* Sb2S3 (Cm): HSE06 hybrid DFT theoretical lowest direct bandgap 1.41 eV; vs measured: Sb2S3 (Pnma): smallest direct gap 1.72 eV (single crystal, direct, optical absorption)
* La4CuCd3 (P4/mmm): r2SCAN meta-GGA V/N 28.6 Å³ per atom
* CdGaAlS4 (I-4): an optimally tuned hybrid (PBE-based) tuned percentage of short-range HF exchange 32.5 %, spread of the WF selected for tuning 2.09 Å²
* Cs2U3Si2O13 (R-3m): r2SCAN meta-GGA ρ 6.01 g/cm^3, E_coh 6.34 eV atom⁻¹
* NaAlS2 (I-42d): r2SCAN+rVV10 ρ 2.15 g/cm^3, decomposition energy (negative if stable) -45 meV per atom, E_coh 4.17 eV atom⁻¹
* PH4Cl (F-43m): vdW-DF2 V/N 16.6 Å³ per atom
* Ba3Se4I2 (C2/c): r2SCAN+rVV10 theoretical energy gap 1.91 eV
* Pd2CoGa (I4/mmm): r2SCAN meta-GGA enthalpy of formation -0.34 eV atom⁻¹